Q: What does PBEsol give for BaCaPb (Pnma) (at 4 GPa)?
A: The volume per atom is 34 Å³/atom.